Simulation summary

crystal & space group & case & theory & remark & result \\
\hline
amorphous In-Ga-Zn oxide (In:Ga:Zn = 2:1:2) & - & O vacancy holding one H (charge 0; as H on metal; the missing O was bonded to 1 In and 3 Zn; nearest metals Zn at 1.8 Å, Zn at 2.3 Å, Zn at 2.3 Å, In at 3.1 Å and Zn at 3.6 Å) & r²SCAN & not checked against measurements; a learned potential made the glass; this form is never the stable one in HSE06 & root-mean-square width of the entire electron spin resonance spectrum arising from indium, gallium and hydrogen hyperfine interactions 562.4 mT; rms EPR linewidth ΔB_rms (whole pattern, In, Ga and H hyperfine structure, top-contributing nucleus left out) 9.2 mT; effective fraction of the ~160-atom cell over which the spin is delocalised (participation ratio) 0.035 \\
c-silicon & - & Bi_Si–S_Si complex, charge 0, spin 1/2, about Cs symmetry, nucleus: S with 3 Si at 2.30 to 2.33 Å, part of the defect, 2.33 Å from the atom with the most spin & PBEsol on HSE06 geometries & probably depends on the cell's size & ³³S quadrupolar coupling constant C_Q 23.4 MHz; N↑ − N↓ in the atom's Voronoi cell 0.035 electrons \\
interstitial O near the interface of HfO2/SiO2 on Si(001) & - & 0.8 Å into the Si from interface 1, the upper (001) face of Si against SiO2, bonded to 2 Si at charge 0, bonded to 2 Si at charge -2, Fermi level at the VBM of Si, against O2 molecules & r²SCAN & one site in one model; the defect moves or rebonds away from this site; not converged with the cell's size; its depth differs with its charge; not checked against measurements & E_f (q = -2) -2.55 eV \\
isolated In adatom at the B-type step (triangular microfacet) on Au(111) & - & - & GGA-PBEsol & the same calculation in r2SCAN+rVV10 missed its lab check on metal adatoms & step-foot adsorption energy, E_ads = E(slab+atom) − E(slab) − E(atom) -3.674 eV \\
Langmuir–Hinshelwood step NH₂* + O* → NH* + OH* on Si-terminated ZrSi₂(021) (axes c < a < b) & - & - & harmonic transition-state theory on rev-vdW-DF2 & this method missed its lab check on barriers & lg(k_f/s⁻¹) at 200 °C, site-normalised, unit coverages 4.0; lg(k_f/s⁻¹) at 300 °C, site-normalised, unit coverages 5.5; lg(k_f/s⁻¹) at 400 °C, site-normalised, unit coverages 6.6; log10 k_b (s⁻¹ per site, unit coverages) at 300 °C 9.7 \\
gas-phase insertion Ru(CH3)Cp(CO)2 + SiF2 → Ru(SiF2CH3)Cp(CO)2 & - & - & PW6B95-D3(BJ) on a saddle from the learned potential OrbMol-v2 & not checked against measurements; DFT didn't confirm this saddle & electronic energy of the transition state for step 2 of 2 on the singlet pathway relative to the separated reactants 26.0 kJ/mol \\
magnesium aluminum oxide spinel & #227 & Sr_Al & r²SCAN with HSE06 band edges + a polaron self-interaction correction & this method missed its lab check on levels & ZPL of the conduction-band-to-defect transition (initial charge state 0) 5.31 eV; relaxation energy for electron capture in charge state 0 1.09 eV; ⟨ħω⟩ (e⁻ capture, initial q = 0) 73 meV; lower bound to the Huang-Rhys S factor for electron capture at a centre in charge state 0 14.9; classical barrier for electron capture by multiphonon emission at a center of charge 0 4.10 eV; emission FWHM at 300 K for electron capture in charge state 0 0.70 eV \\
amorphous In-Ga-Zn-O (In:Ga:Zn = 2:1:3) & - & O atom (bonded to 2 In and 2 Zn at 1.99 to 2.28 Å), defect-free quenched configuration #4 & HSE06 on r²SCAN geometries & such values missed their lab check; a learned potential made the glass & ¹⁷O quadrupolar coupling constant C_Q 2.89 MHz \\
lithium and hafnium co-doped zinc blende GaN, 2.08 at.% Li and 4.17 at.% Hf on the cation sublattice & - & cell and ions relaxed to zero stress, single Ga₄₅Hf₂LiN₄₈ SQS cell & r²SCAN & not checked against measurements & a-axis length 4.520 angstrom \\
wurtzite aluminum nitride & - & O_N–Hᵢ complex, total spin moment of 1 μB in the +1 charge state and 0 μB in the 0 charge state & r²SCAN & one charge is never the lowest (negative U) & mass-weighted structural difference ΔQ = (Σ m_i ΔR_i²)^½ between charge states +1 and 0 1.47 amu^½ Å; maximum ionic displacement between the +1 and 0 charge states 0.28 angstrom \\
amorphous In-Ga-Zn-O (In:Ga:Zn = 1:3:6) & - & Ga atom (bonded to 4 O at 1.77 to 1.89 Å), defect-free quenched configuration #6 & r²SCAN & such values missed their lab check; a learned potential made the glass & ⁷¹Ga quadrupole coupling constant (C_Q) -19.4 MHz; asymmetry parameter of the nuclear quadrupole interaction 0.47 \\
CHF₂_ads on rhodium (100) & - & - & rev-vdW-DF2 & - & d_min(C–Rh), adsorbate C to surface Rh 2.03 angstrom; d(F–C) in the adsorbate 1.39 angstrom; d(C–H) in the adsorbate 1.10 angstrom \\
YSi (yttrium monosilicide) & #63 & Y randomly substituted for Si, c = 6.2/100 per lattice site, or 12% relative to Si sites only & r²SCAN on PBEsol geometries & - & Fermi-level DOS per atom 0.59 states/(eV atom) \\
the gas-phase ligand exchange Ni(CH2CHCH2)Cp + SiF4 → NiCpF + SiF3CH2CHCH2 & - & - & ωB97M-V//ωB97X-D3(BJ) & - & κ(Eckart, 100 °C) at the highest triplet-path TS 1; κ(Eckart, 200 °C) at the highest triplet-path TS 1; κ(Eckart, 300 °C) at the highest triplet-path TS 1; κ(Eckart, 400 °C) at the highest triplet-path TS 1 \\
bixbyite In2O3 & Ia-3 & Cd on In's site, charge +1, spin 1, on the In site with 6 O at a mean 2.19 Å, about C2 symmetry, nucleus: In with 6 O at 2.13 to 2.19 Å, 2.19 Å from the atom with the most spin, mean of 2 alike & HSE & a lower, rearranged state exists; the isotropic part lacks core polarization & smallest-magnitude principal value of the ¹¹⁵In hyperfine tensor -70.0 MHz; intermediate-magnitude principal value of the ¹¹⁵In hyperfine tensor -70.5 MHz; largest-magnitude principal value of the ¹¹⁵In hyperfine tensor -74.4 MHz \\
otherwise unpassivated Ge(001)-(2×1) & - & reaction C3H7* → H* + C3H6(g) (β-hydride elimination; the group's β H atom goes to a surface Ge atom that is two bonds from its site) at the two atoms of one dimer (Ge-C3H7 and Ge-H), A = 2.56 nm² per surface cell & transition-state theory on RPBE//r²SCAN+rVV10 & not checked against measurements & decadic logarithm of the kinetic constant for passing over the barrier, k in s⁻¹, at 300 °C 0.3; decadic logarithm of the kinetic constant for passing over the barrier, k in s⁻¹, at 400 °C 2.2; decadic logarithm of the kinetic constant for passing over the barrier, k in s⁻¹, at 500 °C 3.6 \\
wurtzite zinc(II) oxide & #186 & Ir_Zn, charge 0, spin 3/2, about C3v symmetry, nucleus: Zn with 4 O at 1.96 to 1.98 Å, 3.26 Å from the atom with the most spin, mean of 6 alike & PBEsol on HSE06 geometries & - & ⁶⁷Zn electric quadrupole coupling e²qQ/h -3.08 MHz; N↑ − N↓ in the atom's Voronoi cell 0.013 electrons \\
amorphous In-Ga-Zn-O (In:Ga:Zn = 3:2:1) & - & H atom (of a hydroxyl; nearest O at 0.998 and 1.69 Å; its O has Ga at 1.92 Å (which has 4 O), In at 2.17 Å (6 O), In at 2.46 Å (6 O)) at interstitial H (charge +1; as a hydroxyl; nearest metals Ga at 2.5 Å, In at 2.6 Å, Ga at 2.6 Å, In at 2.7 Å and In at 2.8 Å) & r²SCAN & such values missed their lab check, which had only other elements; a learned potential made the glass & ²H quadrupole coupling C_Q (eQV_zz/h) 0.195 MHz; asymmetry parameter of the nuclear quadrupole interaction 0.04 \\
hydroxylated monoclinic HfO2(-111), with 2.3 terminal OH and 2.3 bridging OH per nm² & - & C atom (in C10H24N3W; bonded to 3 H and C; 4.8 Å above the adsorbate-free surface's top heavy atom; one of 3 alike) of the adsorbed product of the step O-H* + W(NtBu)2(NMe2)2 → O-W(NtBu)2(NMe2)* + HNMe2, coverage 0.76 per nm² & PBEsol ΔSCF on r²SCAN+rVV10 geometries & its lab check passed, but had no case like this; the product may have lower forms & C 1s binding energy (referenced to the vacuum level of the adsorbate-free surface, calibrated to one measured line) 290.00 eV \\
bare Ag(111) surface & - & C atom (in C2H6Al; bonded to 3 H and Al; one of 2 alike) of the adsorbed product of the step AlMe3 → AlMe2* + Me*, adsorbed at a surface density of 0.87 × 10¹⁴ per cm² & RPBE ΔSCF on r²SCAN+rVV10 geometries & its lab check passed, but had no case like this; the product may have lower forms & C 1s core-level binding energy (CLBE, Fermi-level reference, aligned to one measured peak) 283.31 eV \\
O vacancy near the amorphous HfO₂/amorphous Al₂O₃ interface & - & at a depth of 4.1 Å in amorphous HfO₂ from interface 1, 3-fold coordinated by Hf & HISS & one site in one model; the same calculation in HSE06 missed its lab check & U_eff = E(q+1) + E(q−1) − 2E(q) at q = 0 1.52 eV; U_eff = E(q+1) + E(q−1) − 2E(q) at q = -1 0.17 eV \\
Ge on Ga's site with added H near the interface of Al2O3 on cation-terminated In0.5Ga0.5As(001) & - & 3.6 Å into the In0.5Ga0.5As from interface 1, the upper cation-terminated (001) face of In0.5Ga0.5As against Al2O3 & TASK & one site in one model; a metastable level in HSE06; the passivant doesn't stay bonded at the defect; includes a wider rearrangement of the stack; the same calculation in HSE06 missed its lab check & ε(+2/+1) − E_VBM, In₀.₅Ga₀.₅As 0.78 eV \\
amorphous In-Ga-Zn-O (In:Ga:Zn = 1:3:2) & - & Ga atom (bonded to 4 O; 3.10 Å from the defect) at interstitial H (charge -1; as a hydroxyl; nearest metals Ga at 2.3 Å, Zn at 2.4 Å, Zn at 2.7 Å, In at 2.8 Å and Ga at 2.8 Å) & LAK on r²SCAN geometries & such values missed their lab check; a learned potential made the glass; metals trap two of the electrons, and in HSE06 such forms are almost never as stable as charge +1; includes a lasting rearrangement of the glass & ⁷¹Ga quadrupole coupling constant (C_Q) 11.5 MHz \\
H interstitial in amorphous In-Zn-O (In:Zn = 2:1) & - & 168-atom supercell, sample 6, E_F at the CBM, referenced to ½H₂ & r²SCAN & a learned potential made the glass; the activation energy is too high, to judge by measurements; corrected for the glass's own relaxation & E_form,min + E_mig (long-range), charge +1 -0.47 eV \\
gas-phase protolysis Ti(N(CH3)2)3Cp + HI → Ti(N(CH3)2)3I + CpH & - & - & transition-state theory with Eckart tunneling on r²SCAN-D4//ωB97X-D3(BJ) & the same calculation in ωB97M-V missed its lab check on rates; a far lower saddle may exist & log10(k_∞/cm³ molecule⁻¹ s⁻¹) at 100 °C -24.8; log10(k_∞/cm³ molecule⁻¹ s⁻¹) at 200 °C -22.5; log10(k_∞/cm³ molecule⁻¹ s⁻¹) at 300 °C -21.0; log10(k_∞/cm³ molecule⁻¹ s⁻¹) at 400 °C -20.0 \\
OH-terminated amorphous InGaZnO₄ (6.9 OH nm⁻²) & - & band of the skeletal bend at Al bonded to two Cl and two O (mixed with the In-O stretch of OH bonded to Al and In; one mode per cell) at the reacting site before the step O-H* + O-AlCl2* → (O)2AlCl* + HCl (earlier: AlCl3 monomer binds at O-H and loses Cl as HCl), in-plane cell area of 1.2 nm² & r²SCAN+rVV10 & one small patch, and a learned potential made the glass; other bonds also changed, which the equation doesn't show; less sure, as it couples to atoms that were held & relative weight of the specified vibration in the band 20 % \\
initially clean InP(110) with 8.2 adsorbed HCl molecules per nm² & - & surface area of 1.47 nm² per cell & rev-vdW-DF2//r²SCAN+rVV10 & a rebuilt layer, which a real surface needn't reach; r2SCAN+rVV10 missed its lab check on level shifts & ΔV_vac relative to the unmodified surface, referenced to the bulk-like potential in the slab interior 0.22 eV \\
Pd(111) with a terrace Br density of 1.0 per nm² & - & etch step *PdBr + *Br → PdBr2(g) (the Pd is an adatom, and takes Br from the terrace), surface area of 1.05 nm² per cell & r²SCAN+rVV10 & not checked against measurements; a higher saddle may lie on the way; another form of the site takes a further ligand with no barrier; r2SCAN+rVV10's magnetism here may be an artefact; the open-shell product is less sure; the saddle may be that of another motion & overall energy barrier, desorption included (largest energy rise from any state to any later state) 4.43 eV \\
Ni(CH₂CHCH₂)₂* → Ni(CH₂CHCH₂)(CH₂CCH₂)* + H* on δ-Ni₂Si(100) (b < a < c), Ni-terminated, 5.7 Cl nm⁻² precoverage & - & in-plane cell area 1.05 nm² & optB88-vdW//rev-vdW-DF2 & the same calculation in rev-vdW-DF2 missed its lab check on clean surfaces' barriers; the layer rearranges into a higher form than its reference, and a lower one may exist; DFT didn't follow the whole path & forward activation barrier from the adsorbed reactant 1.14 eV; apparent activation energy relative to the gas-phase reactant -0.56 eV \\
MoS₂ monolayer with 2.9 added F atoms/nm² & - & recoil ejection of S2MoF3 from the surface, 4.113 eV center-of-mass recoil of S₂MoF₃ along the outward normal, with its S atom 3.93 Å below the highest atom and 2 S-Mo bonds to the substrate, cell area 1.40 nm², T = 0 K, one trajectory & r²SCAN molecular dynamics & - & upward displacement of the S₂MoF₃ after 27.66 fs 0.510 angstrom; upward displacement of the S₂MoF₃ after 60.35 fs 1.03 angstrom; upward displacement of the S₂MoF₃ after 99.58 fs 1.51 angstrom; upward displacement of the S₂MoF₃ after 158.42 fs 2.01 angstrom \\
bare Si0.5Ge0.5(100), with buckled dimers (p(2×2)) & - & O atom (bonded to 2 Si of the surface) of adsorbed atomic O, coverage 0.82 per nm² & r²SCAN ΔSCF on r²SCAN+rVV10 geometries & not checked against measurements; one random arrangement of the alloy; a bond of the surface opens & O 1s XPS peak shift in binding energy, referenced to O with 2 bonded H neighbours in H₂O vapour -3.78 eV; O 1s binding-energy shift excluding final-state relaxation, relative to O coordinated to 2 H in gaseous H₂O 0.83 eV; screening contribution to the O 1s binding energy shift with respect to O bound to 2 H atoms in gaseous H₂O -4.61 eV \\
NiAl & Pm-3m & He trapped at a vacancy of Ni, He next to 8 Al and 6 Ni & r²SCAN & - & nearest He–Al separation 2.48 angstrom; nearest He–Ni separation 2.90 angstrom; d(He–V_Ni) with the vacancy at the nearest ideal Ni site 0.00 angstrom \\